Computed values

At the r2SCAN+rVV10 level, rhombohedral BaGe₂Te₃ (#167) shows a D_calc of 5.34 g/cm3, an energy relative to competing phases of 161 meV atom⁻¹ and a cohesive energy (E_coh) of 3.58 eV atom⁻¹.
At the PBEsol+DMFT at 600 K level, orthorhombic Sn₂FeCd₂MgO₈ (#17) (double counting: following, bands: pbesol, kelvin: 600) shows a relative DMFT spectral weight of the magnetic ions at the poorer gap edge (taken as 0 for no gap or a gap set by a wide band) of 5 %.
At the DFT-r2SCAN level, tetragonal Al₄CuRh₃ (#123) shows a K0 of 192 GPa.
At the DFT-r2SCAN level, monoclinic Mn₅Nb₂Ti₃ (#8) shows a formation energy of -0.1 eV atom⁻¹.